DFT results

EAM (force field) run on TiAu8 in I4/mmm, #139 finished: Voigt–Reuss–Hill shear modulus = 26.22 GPa, Hill-averaged Young's modulus = 74.50 GPa, C11 = 202.2 GPa, C12 = 119.5 GPa, C13 = 147.2 GPa, C33 = 173.5 GPa
HSE06 hybrid DFT run on B2PAs in I-42d, #122 finished: unit-cell edge length a = 4.647 Å, cell parameter along the c axis = 9.280 Å, D_calc = 4.227 g/cm3, average nearest-neighbor distance ⟨dNN⟩ = 1.988 Å, closest atom–atom distance = 1.963 Å
HSE06 hybrid DFT run on SnGeIn4Te8 in C2/m, #12, 2D slab, 2 ML (remark: doubtful: this k-mesh is coarse for a metal) finished: ionization energy = 5.2 eV
DFT-LDA run on Y6Rh5Cu (010) in Cmmm, #65, t_film = 14.3 Å finished: density of states within about 0.2 eV of the Fermi energy = 0.598 states/eV per atom
r2SCAN meta-GGA run on perovskite YGaO3, Ge_O (4-fold site), sublattice concentration 1/24 finished: ΔE_sub = 10.1 eV
r2SCAN+rVV10 run on CaZnAs (010) in C2/m, #12, t_film = 4.2 Å finished: E_surf = 0.8 J/m2
r2SCAN+SOC run on KPdH (100) in Cmcm, #63, t_film = 5.4 Å finished: ionization energy = 2.8 eV
HSEsol run on Ti2Nb3Ru5 in C2/m, #12 finished: calculated band-gap energy = 0.0 eV
HSE06 hybrid DFT run on BaOsBiO6 in P312, #149, O_i⁰, calculated in a cell of 27 atoms finished: density of states within about 0.4 eV of the Fermi energy = 0.114 states/eV per atom, spin polarisation near the Fermi level = 89.18 %, total spin magnetic moment of the cell = 1 μB, maximum local spin moment = 0.221 μB
GGA-PBEsol run on Th2NAsO in P3m1, #156, V_Th⁰ (next to 1 N and 3 O), 30-atom simulation cell, with respect to the elemental phases finished: defect formation enthalpy ΔHf = 7.6 eV
HSE06 hybrid DFT run on MgPtIn in I4mm, (110) surface, 14.7 Å film finished: calculated band-gap energy = 0.0 eV
HSE06 hybrid DFT run on titanite-type CaGe2O5 in C2/c, #15, Te_Ge (4-fold site), sublattice concentration 1/8 finished: calculated widest gap in the density of states around EF = 3.592 eV, calculated energy separation between the highest filled and lowest empty states = 3.592 eV
HSE06 hybrid DFT run on MnWIr6 in P-6m2, #187 (remark: not the ground state) finished: enthalpy of formation = -0.3 eV/atom
r2SCAN meta-GGA run on wolframite-type InVO4 in P2/c, Fe substituting for In, 1 in 4 finished: ΔE_sub = 0.8 eV
r2SCAN meta-GGA run on Ag5Zn2Ga4 in P-1, #2, V_Ag⁰ (site 3 of 3), 33-atom simulation cell, with respect to the elemental phases finished: defect formation enthalpy ΔHf = 0.5 eV
GGA-PBEsol run on MgLa2Zn4In3 in C222, #21, Cd_In (4-fold site), sublattice concentration 1/9 finished: density of states within about 0.4 eV of the Fermi energy = 0.438 states/eV per atom
DFT-LDA run on CsLi2BiBr6 (11-20) in R-3, #148, t_film = 10.4 Å finished: ionization energy = 6.8 eV
vdW-DF-cx run on KLiHgF6 in P312, #149 finished: enthalpy of formation = -1.9 eV/atom
SG4 run on Pb2Sn4CdHgTe8 in Fmmm finished: enthalpy of formation = -0.3 eV/atom
DFT-LDA run on ScRhPtZn (110) in F-43m, #216, t_film = 8.8 Å finished: density of states within about 0.2 eV of the Fermi energy = 0.443 states/eV per atom
r2SCAN meta-GGA run on CaTi2O4-type magnesium aluminum oxide, Zn_Al, sublattice concentration 1/20 finished: total spin magnetic moment of the cell = 1 μB, maximum local spin moment = 0.293 μB
DFT-LDA run on Li2MgIr in P-43m finished: density of states within about 0.4 eV of the Fermi energy = 0.334 states/eV per atom
HSE06 hybrid DFT run on Hf4SiC2 in P21/m, #11, V_Si⁰, calculated in a cell of 28 atoms finished: density of states within about 0.4 eV of the Fermi energy = 0.349 states/eV per atom
PBEsol+DMFT run on CoPtSn8 in C222, #21 finished: calculated band-gap energy = 0.0 eV
r2SCAN+SOC run on Ti3MoIr in Cmcm, #63 (remark: doubtful: it includes the strain energy of another functional's geometry) finished: enthalpy of formation = -0.6 eV/atom
r2SCAN meta-GGA run on BaPt2GeBi (010) in P21/m, #11, t_film = 7.0 Å finished: E_surf = 0.7 J/m2
DFT-LDA run on In3Al3P4As2 in P3m1, #156, S_P (site 4 of 4), sublattice concentration 1/12 (remark: doubtful: it includes the strain energy of another functional's geometry) finished: ΔE_sub = 0.0 eV
SevenNet-0 (machine-learned potential) run on ScHfIrCu in F-43m, #216 finished: lowest zone-center optical phonon frequency (negative if imaginary) = 24.29 cm-1
r2SCAN+rVV10 run on Si11C in P3m1 finished: density of states within about 0.4 eV of the Fermi energy = 0.062 states/eV per atom
r2SCAN meta-GGA run on TiTa2Mo (010) in Immm, #71, t_film = 9.2 Å finished: vacuum work function = 4.7 eV
HSE06 hybrid DFT run on Zn2VO4 in C2/m, #12 finished: maximum local spin moment = 0.886 μB
GGA-PBEsol run on InAlO2 in R-3m, #166, Si_Al, sublattice concentration 1/7 (remark: doubtful) finished: ΔE_sub = 1.1 eV